Computed values

1. La8Ru3Pt2 (P-1), neutral Ru vacancy (7-fold site), 26-atom cell, from the pure elements: HSE (remark: doubtful: it includes the strain energy of another functional's geometry) formation energy 0.79 eV
2. GaRhSb (F-43m), neutral rhodium-on-antimony antisite, 24-atom cell, from the pure elements: OFR2 (remark: doubtful: it includes the strain energy of another functional's geometry) formation energy 1.17 eV
3. Rb<sub>2</sub>Cs<sub>2</sub>OBr<sub>2</sub> (I4/mmm), neutral vacancy on the bromine sublattice, 35-atom cell, from the pure elements: r²SCAN formation energy 4.41 eV
4. GeSi<sub>4</sub>C<sub>2</sub> (Cm), neutral vacancy on the silicon sublattice (site 7 of 8), 42-atom cell, from the pure elements: HSE (remark: doubtful: it includes the strain energy of another functional's geometry) formation energy 1.94 eV
5. In8P7As (Pmmm), neutral P interstitial, 32-atom cell, from the pure elements: PET-MAD-S 1.6 (machine-learned potential) formation energy 0.82 eV
6. SnCuAg<sub>2</sub>Se<sub>4</sub> (I-42m), neutral selenium-on-tin antisite, 32-atom cell, from the pure elements: r²SCAN formation energy 2.41 eV
7. Zn<sub>6</sub>MgSe<sub>7</sub> (R3m), neutral vacancy on the selenium sublattice (site 2 of 7), 42-atom cell, from the pure elements: HSE (remark: doubtful: it includes the strain energy of another functional's geometry) formation energy 3.74 eV
8. Ta5NbN3 (R3), neutral Nb vacancy, 36-atom cell, from the pure elements: PET-OMat-S (machine-learned potential) formation energy 1.71 eV